Simulation summary

Task: estimate the r2SCAN on r2SCAN+rVV10 geometries result for a surface Zr atom (bonded to 6 O, and to O of the adsorbate; 1.4 Å below the adsorbate-free surface's top heavy atom; one of 3 alike) beside intact adsorbed dicobalt hexacarbonyl tert-butylacetylene on ZrO2(-111) (monoclinic, clean surface) (adsorbate coverage of 0.75 per nm²) (remark: at best metastable, as a reacted form is lower; less sure, as electrons probably drifted into a level that the hole pulls down).
Answer: Bader charge on core-ionised Zr, counting the hole's positive charge 2.69 e